DFT results

Calculations on a surface Si atom (bonded to Co, and to O and 2 Cl of the adsorbate; 1.2 Å above the adsorbate-free surface's top heavy atom) beside reacted WOCl4 (split into Cl2OW (on Co and Si), Cl (on Si) and Cl (on Co and Si)) on bare CoSi2(111) slab whose topmost trilayer is Si–Co–Si (coverage 0.91 per nm²) with PBEsol ΔSCF on r2SCAN+rVV10 geometries (remark: its lab check passed, but had no case like this; other products may be lower) yield a Si 2p3/2 core-level binding energy (CLBE, Fermi-level reference, aligned to one measured peak) of 101.02 eV and a Si 2p3/2 BE shift from the substrate signal of 1.44 eV. Calculations on a single H-for-Si substitution in the terminating Si plane of TaSi2(10-12) (H sits at the side of the vacancy, whose formation is included) with r2SCAN+rVV10 on rescaled rev-vdW-DF2 geometries (remark: the same calculation in rev-vdW-DF2 missed its lab check on pure metals) yield an energy to substitute H for Si, with H from ½ H2(g) and Si returned to Si(s) of 0.70 eV and a ΔE_seg (this site minus the equivalent site at 4.2 Å depth) of -1.76 eV.